Q: What does r2SCAN give for Ba2AuN (space group Cmcm) (-2% biaxial strain in the (001) plane)?
A: The longest N–neighbour distance in the first coordination sphere is 2.907 Å and the strain perpendicular to the (001) plane is 1.728 %.

Q: What does MS-PBEl give for Cs1 Mn1 O6 Os1 (space group No. 162) (remark: doubtful: it includes the strain energy of another functional's geometry)?
A: The energy difference ΔE with respect to the P312 ordered configuration is 156.7 meV/atom.

Q: What does HSE12s give for La1 Mg1 Ni2 P2 (space group No. 164)?
A: The DOS within ~0.2 eV of E$_F$ is 0.325 states/eV per atom.

Task: estimate the PBEsol result for Mn7Pd9 (space group I4/mmm) (+1.2% biaxial strain in the (110) plane) (remark: not the ground state).
Answer: V/N 14.6 Å^3/atom

Q: What does SCAN+rVV10 give for AmSb (americium antimonide) (space group No. 166) (remark: doubtful: it includes the strain energy of another functional's geometry)?
A: The formation energy is -0.86 eV per atom.

Q: What does SCAN+rVV10 give for marcasite iridium pernitride (remark: doubtful: it includes the strain energy of another functional's geometry)?
A: The formation energy is 0.34 eV per atom.

Q: What does r2SCAN give for TaAgCu (space group P4/nmm)?
A: The DOS within ~0.2 eV of E$_F$ is 0.400 states/eV per atom.

Task: estimate the PET-OMAD-S (machine-learned potential) result for Mo5 Ti2 (space group No. 12).
Answer: compression modulus 205 GPa